| Crystal | Symmetry | System | Theory | Remark | Result |
|---|---|---|---|---|---|
| α-cristobalite SiO2(101) with 4.9 single silanols per nm² | - | C atom (in C3H8O3V; bonded to 3 H and C; one of 2 alike) of the adsorbed product of the step O-VO(OiPr)2* + H2O → O-VO(OH)(OiPr)* + iPrOH (earlier: VO(OiPr)3 binds at O-H and loses OiPr as iPrOH), coverage 0.61 per nm² | r2SCAN on r2SCAN+rVV10 geometries | the product may have lower forms | Bader effective charge of carbon in the ground state -0.02 e; Bader charge on C in the core-hole state, including the charge of the hole -1.12 e; Bader electron gain ΔN of the adsorbate in response to core ionization (overestimates the transferred charge) 0.08; spread of the C 1s initial-state shifts across like atoms (highest minus lowest) 0.11 eV |
| Ru(0001) with 0.25 ML of O in hcp hollows, (2×2) | - | band of the rock of CH3 bonded to Al and Ru (the lower in wavenumber of 2 such; one mode per cell) at the reacting site after the step AlMe3 → AlMe2* + Me*, cell area 1.0 nm² | r2SCAN+rVV10 | not checked against measurements; the product may have lower forms | infrared intensity I⊥ (per cell, field perpendicular to the surface plane) 13 km/mol |
| Si2H6 adsorption on NH2- and H-covered Si(100)-2×1, one NH2 and one H per dimer, all NH2 on the same side of the row | - | coverage 0.85 per nm², reacted: split into SiNH5 (with NH2 from the surface, unbound) and SiH3 (on Si), 1 Si-Si bond opened | rev-vdW-DF2//r2SCAN+rVV10 | not checked against measurements; other products may be lower | energy change on reactive adsorption of the gas-phase molecule (negative if exothermic) -0.60 eV |
| Mn_3 on hydroxylated m-HfO2(-111) (2.3 terminal and 2.3 bridging OH groups per nm²) | - | lowest total energy among the structures sampled, no cluster-surface reaction | r2SCAN+rVV10 | this method missed its lab check; may include a change of the surface itself | adatom detachment energy (one atom, final state an isolated adatom) 0.39 eV |
| fluorinated α-phase Al2O3(0001) with 15.3 F per square nanometre | - | ligand transfer F* + TiCl4 → Cl* + TiFCl3, which hands Cl to a top Al atom (originally bonded to 3 O and 3 F; already with 2 Cl in place of as many F), 1.37 nm² surface cell | RPBE//r2SCAN+rVV10 | not checked against measurements; a surface atom is also pulled from its site; the product has a lower form | reaction energy at infinite separation of both reactants and products 0.22 eV; desorption energy of the product molecule 0.17 eV |
| fragmentation of surface-bound Al(C2H5)3 into Al(C2H5)2 and C2H5 adsorbates on Al-terminated Al3Ti(110) after preadsorption of 10.0 × 10¹⁴ Cl atoms/cm² | - | surface cell area 1.4 nm² | optB88-vdW//rev-vdW-DF2 | the same calculation in rev-vdW-DF2 missed its lab check on clean surfaces' barriers; the surface itself rearranges; the layer has a lower arrangement that the search missed; may include a further rebuilding of the surface; no saddle was found on the path | top of the proposed energy profile, referenced to the adsorbed reactant 0.64 eV |
| InGaZnO4 in the amorphous state | - | Ga atom (bonded to 5 O; 3.16 Å from the defect) at an O vacancy with one H 2.3 Å away (charge -1; as H on metal; the missing O was bonded to 3 In and 1 Ga; the metals nearest to the vacant site are In at 1.9 Å, In at 1.9 Å, Ga at 2.1 Å, In at 2.6 Å and Ga at 3.6 Å) | r²SCAN | not checked against measurements; a learned potential made the glass; it may ionize in a larger cell; metals trap two of the electrons, and in HSE06 such forms are almost never as stable as charge +1; without the cell's charged background, about 0.2 eV higher per unit of positive charge; with the core hole its sign may differ | initial-state Ga 1s core-level binding energy shift relative to the Ga average in the defect-free film -0.07 eV; initial-state contribution to the Ga 1s binding energy shift, referenced to the same atom with no defect present 0.11 eV |
| Rh(acac)(CO)2* → Rh(CO)2* + acac* on Rh(211) with 5.6 CH3 nm⁻² preadsorbed | - | 1.78 nm² cell, acac: acetylacetonate | rev-vdW-DF2 | this method missed its lab check on clean surfaces' barriers | energy barrier for the surface reaction from the adsorbed initial state 0.34 eV; transition-state energy relative to the gas-phase reactant -2.01 eV; change in transition-state energy from the clean surface, with both energies relative to the gas 1.79 eV |
| wurtzite AlN | P63mc, hexagonal | yttrium-lithium pair (YAl–LiAl), charge state -1, total spin 1/2, point group approx. Cs | HSE | - | spin population summed over all Al atoms 0.01 electrons; spin population summed over all Li atoms 0.01 electrons; spin population summed over all N atoms 0.96 electrons; spin population summed over all Y atoms 0.02 electrons |
| m-ZrO2 | - | titanium-germanium pair (TiZr–GeZr), q = 0 | r²SCAN | such values missed their lab check, which had only other elements | initial-state ΔBE(Zr 3d) vs. defect-free crystal (single atom at r = 4.0 Å from defect center) -0.22 eV; initial-state ΔBE(Zr 3d) vs. defect-free crystal (single atom at r = 4.3 Å from defect center) -0.05 eV; initial-state ΔBE(Zr 3d) vs. defect-free crystal (single atom at r = 4.9 Å from defect center) 0.24 eV |
| F-doped amorphous In-Zn-O (one F_O, In:Zn = 1:5) | - | at an O position whose bonds to Zn were 1.96, 1.99, 2.01 and 2.09 Å long before the defect was created | HSE | a learned potential made the glass; not checked against measurements; one site in one model; includes a lasting rearrangement of the glass | Fermi level, counted upwards from the conduction band minimum, at which the ion takes two electrons and parts into a neutral O vacancy and a distant ion (charge +1) 0.93 eV |